Calculated properties

gas-phase reaction SeMe(NiPr2) → SeMe + NiPr2 by ωB97M(2)//PBE0-D3(BJ) (remark: not checked against measurements) => bond dissociation enthalpy at 298 K 202.5 kJ/mol
gas-phase reaction GaBr3(C2H4) → GaBr3 + C2H4 by CCSD(T)//PBE0-D3(BJ) (remark: a ligand is only loosely held) => bond dissociation enthalpy at 298 K 36.1 kJ/mol